Q: What does SOGGA11 give for Al2BiSbO8 (Immm) (remark: doubtful)?
A: The direction-averaged optical dielectric constant is 4.405 and the directionally averaged long-wavelength refractive index is 2.099.

Task: estimate the r2SCAN result for the strontium zinc oxide SrZnO₂ (Pnma).
Answer: direction-averaged optical dielectric constant 3.879 and directionally averaged long-wavelength refractive index 1.970

Q: What does r2SCAN+D3(BJ) give for the cesium barium calcium selenide Cs₂BaCa₂Se₄ (C2/m)?
A: The direction-averaged optical dielectric constant is 3.749 and the directionally averaged long-wavelength refractive index is 1.936.

Task: estimate the HLE16 result for Cs₂TeCl₄Br₂ (I4/mmm).
Answer: direction-averaged optical dielectric constant 2.857, directionally averaged long-wavelength refractive index 1.690 and birefringence (ne − no) 0.091

Task: estimate the r2SCAN result for the yttrium gallium indium nitride Y₃GaInN₅ (Imm2) (remark: doubtful).
Answer: direction-averaged optical dielectric constant 9.191 and directionally averaged long-wavelength refractive index 3.032

Task: estimate the r2SCAN result for ordered K₀.₇₅Na₀.₂₅CN (Pm).
Answer: direction-averaged optical dielectric constant 1.572 and directionally averaged long-wavelength refractive index 1.254

Task: estimate the r2SCAN+D3(BJ)-ATM result for MgSrBaB₂S₆ (Cm) ((100) biaxial strain, ε∥ = +2%, ε⊥ = 0).
Answer: direction-averaged optical dielectric constant 4.568 and directionally averaged long-wavelength refractive index 2.137

Task: estimate the r2SCAN+D4 result for two-layer pseudowollastonite (CaSiO₃) (+2% equibiaxial strain in (001)).
Answer: direction-averaged optical dielectric constant 2.693 and directionally averaged long-wavelength refractive index 1.641
Experiment gives unstrained CaSiO3 (pseudowollastonite, C2/c) a refractive index of 1.611 (at 589 nm).

Q: What does PBEsol give for ordered Zn₁.₅Cd₀.₅OS (C2) (+3% equibiaxial strain in (001)) (remark: doubtful)?
A: The direction-averaged optical dielectric constant is 6.466 and the directionally averaged long-wavelength refractive index is 2.543.

Task: estimate the LDA result for Mg₂BaAs₂O₈ (R3̄).
Answer: direction-averaged optical dielectric constant 3.164, directionally averaged long-wavelength refractive index 1.779 and birefringence (ne − no) -0.017

Task: estimate the PBEsol result for ordered In₀.₅Al₀.₅P₀.₇₅As₀.₂₅ (R3m) (under uniaxial strain of +2% in the [0001] direction) (remark: doubtful).
Answer: direction-averaged optical dielectric constant 10.27 and directionally averaged long-wavelength refractive index 3.205

Task: estimate the PBEsol result for CdCaAsH (P6₃mc) (remark: doubtful).
Answer: direction-averaged optical dielectric constant 9.647 and directionally averaged long-wavelength refractive index 3.106

Task: estimate the PBEsol result for MgBa₂Se₂Cl₂ (I4/mmm) (constrained to the Ba₂MgS₂Cl₂ lattice).
Answer: direction-averaged optical dielectric constant 4.617, directionally averaged long-wavelength refractive index 2.149 and birefringence (ne − no) -0.111

Task: estimate the PBEsol result for the rubidium scandium telluride RbScTe₂ (R3̄m) (under uniaxial strain of -0.5% in the [11̄00] direction) (remark: doubtful).
Answer: direction-averaged optical dielectric constant 8.416 and directionally averaged long-wavelength refractive index 2.901

Q: What does PBEsol give for ZnAlAsS (R3m) (+2% biaxial strain in the (10-10) plane) (remark: doubtful)?
A: The direction-averaged optical dielectric constant is 7.843 and the directionally averaged long-wavelength refractive index is 2.801.

Q: What does PBEsol give for ordered Ga₀.₅Al₀.₅As₀.₇₅Sb₀.₂₅ (Fmm2) (remark: doubtful)?
A: The direction-averaged optical dielectric constant is 12.69, the direction-averaged lattice contribution to the thermal conductivity at 300 K is 24.09 W/m·K, the isotropic average of the lattice thermal conductivity tensor at 300 K in the absence of isotopic disorder is 24.42 W/m·K and the directionally averaged long-wavelength refractive index is 3.562.

Task: estimate the PBEsol result for ZnCd4S2Se3 (Imm2) (remark: doubtful).
Answer: direction-averaged optical dielectric constant 7.360 and directionally averaged long-wavelength refractive index 2.713

Task: estimate the PBEsol result for ordered ZnS₀.₂₅Se₀.₅Te₀.₂₅ (I4̄2m) (under uniaxial strain of -2% in the [001] direction) (remark: doubtful).
Answer: direction-averaged optical dielectric constant 7.594 and directionally averaged long-wavelength refractive index 2.756

Q: What does r2SCAN+D3(BJ) give for ordered Mg₀.₆Zn₀.₄Te (I4̄m2) (under uniaxial strain of +2.25% in the [001] direction)?
A: The direction-averaged optical dielectric constant is 5.977, the directionally averaged long-wavelength refractive index is 2.445 and the birefringence (ne − no) is -0.019.

Task: estimate the GAM result for SnAs₂O₆F₂ (P3̄m1).
Answer: direction-averaged optical dielectric constant 2.751 and directionally averaged long-wavelength refractive index 1.659

Task: estimate the PBEsol result for the rubidium lutetium chloride Rb₃LuCl₆ (R3̄).
Answer: direction-averaged optical dielectric constant 2.526, directionally averaged long-wavelength refractive index 1.589 and birefringence (ne − no) 0.010

Task: estimate the r2SCAN+D3(BJ)-ATM result for the calcium magnesium phosphide CaMg₅P₄ (P3̄m1).
Answer: direction-averaged optical dielectric constant 7.414, directionally averaged long-wavelength refractive index 2.723 and birefringence (ne − no) 0.087

Task: estimate the HLE16 result for the calcium tin sulfide CaSnS₂ (P4/mmm) (remark: doubtful).
Answer: direction-averaged optical dielectric constant 11.24 and directionally averaged long-wavelength refractive index 3.352

Q: What does r2SCAN give for ordered ZnAl₀.₅In₁.₅O₄ (R3̄m)?
A: The direction-averaged optical dielectric constant is 3.969, the directionally averaged long-wavelength refractive index is 1.992 and the birefringence (ne − no) is -0.017.

Q: What does PBEsol give for BiKTeSe (R3m)?
A: The direction-averaged optical dielectric constant is 10.70 and the directionally averaged long-wavelength refractive index is 3.271.

Q: What does PBEsol give for half-Heusler PdZrGe (F4̄3m) (remark: doubtful)?
A: The direction-averaged optical dielectric constant is 19.13 and the directionally averaged long-wavelength refractive index is 4.374.

Q: What does r2SCAN give for CaBi2O4 (C2/m)?
A: The direction-averaged optical dielectric constant is 4.580 and the directionally averaged long-wavelength refractive index is 2.140.

Q: What does r2SCAN give for SnPbAg₂S₂Se₂ (C2)?
A: The direction-averaged optical dielectric constant is 8.180 and the directionally averaged long-wavelength refractive index is 2.860.

Task: estimate the PBEsol result for Mg3HgS4 (P-43m).
Answer: direction-averaged optical dielectric constant 5.133, direction-averaged lattice contribution to the thermal conductivity at 300 K 5.249 W/m·K, isotropic average of the lattice thermal conductivity tensor at 300 K in the absence of isotopic disorder 5.345 W/m·K, directionally averaged long-wavelength refractive index 2.266 and birefringence (ne − no) 0.000

Q: What does PBEsol give for CdTlPCl₆ (P312)?
A: The direction-averaged optical dielectric constant is 4.164, the directionally averaged long-wavelength refractive index is 2.041 and the birefringence (ne − no) is -0.068.

Q: What does SG4 give for the lead cadmium sulfide Pb₂CdS₃ (Immm) (+4.5% equibiaxial strain in (001)) (remark: doubtful)?
A: The direction-averaged optical dielectric constant is 14.08 and the directionally averaged long-wavelength refractive index is 3.752.

Q: What does r2SCAN+D3(BJ) give for ordered Ba₀.₅Ca₀.₅WS₄ (I4̄)?
A: The direction-averaged optical dielectric constant is 5.826 and the directionally averaged long-wavelength refractive index is 2.414.